DFT results

Calculations on Ta2W3N5 (tantalum tungsten nitride) in Amm2 (+1% biaxial strain parallel to (001)) with DFT (r2SCAN) yield a calculated electronic band gap of 0.0 eV.
Calculations on CdZnCsBO3Cl2 in R3 with hybrid DFT (HSE06) yield a calculated electronic band gap of 4.8 eV.